Computed values

[RPBE on r²SCAN geometries] Ti5Si3 [P63/mcm], dissolved Y, rich limits set by the pure elements or spontaneous vacancies, ignoring other compounds (remark: the same calculation in r2SCAN missed its lab check; this route is in doubt): equilibrium activation energy for diffusion by the Ti vacancy mechanism, relative to its most stable site (Ti-rich limit) = 5.25 eV, equilibrium E_a for Ti-vacancy-assisted diffusion from the ground-state site, Si-rich = 4.05 eV
[RPBE on r²SCAN geometries] titanium disilicide (TiSi₂) [Cmcm, #63], Hf dissolved, element-rich limits at μ_i = μ_i(pure element) or where a vacancy formation energy reaches zero, other compounds neglected (remark: the same calculation in r2SCAN missed its lab check): equilibrium activation energy for diffusion by the Ti vacancy mechanism, relative to its most stable site (Ti-rich limit) = 7.50 eV, equilibrium E_a for Ti-vacancy-assisted diffusion from the ground-state site, Si-rich = 6.12 eV